Ga2O3 with an amorphous structure, O atom (bonded to 3 Ga; 3.11 Å from the defect) at an O vacancy holding one H (charge +1; as H on metal; the missing O was bonded to 3 Ga; nearest metals Ga at 1.7 Å, Ga at 1.9 Å, Ga at 2.8 Å, Ga at 2.9 Å and Ga at 3.2 Å) by r2SCAN (remark: not checked against measurements; a learned potential made the glass; without the cell's charged background, about 0.2 eV higher per unit of positive charge; with the core hole its sign may differ) -> ΔEB(O 1s, initial state) with respect to the pristine-film O average 0.17 eV, initial-state chemical shift of the O 1s XPS binding energy from the same atom's defect-free value 0.40 eV